First-principles data

formula & space group & method & density of electronic states at ε$_F$ [per eV per atom] \\
\hline
LaMg$_2$Ga & Cmcm & DFT-r2SCAN & 0.26 \\
AsP & P$\bar{3}$m1 & r²SCAN+rVV10 & 0.058 \\
Sr$_3$Rh$_3$Sn & Cmcm & DFT-r2SCAN & 0.55 \\
K$_3$LiHg$_2$F$_9$ & P$\bar{3}$m1 & DFT-r2SCAN & 0.15 \\
Y3Ru4Ga4 & I-43m & DFT-r2SCAN & 0.68 \\
Mg$_2$Ag$_3$Zn$_2$ & C2/m & DFT-r2SCAN & 0.27 \\
La$_2$Pd$_4$InSn$_3$ & P$\bar{4}$m2 & DFT-r2SCAN & 0.57 \\
MgTi$_3$Zn$_6$ & P2$_1$/m & DFT-r2SCAN & 0.35 \\
Sc$_2$Zr$_2$Zn & I4/mmm & DFT-r2SCAN & 1.03 \\
Ba4Sn5Ge2 & P2/m & DFT-r2SCAN & 0.51 \\
Ba$_2$Zn$_5$Si$_3$ & P4mm & DFT-r2SCAN & 0.26 \\
La$_3$Ni$_2$Al$_7$ & R$\bar{3}$m & DFT-r2SCAN & 0.49 \\
LaMgAg$_2$Al$_2$ & P$\bar{3}$m1 & DFT-r2SCAN & 0.57 \\
LaNbRu$_2$ & P4/mmm & DFT-r2SCAN & 0.83 \\
Sc8CoGa3 & P63mc & DFT-r2SCAN & 0.13 \\
Nb$_3$MnFe$_8$ & R3m & DFT-r2SCAN & 0.73 \\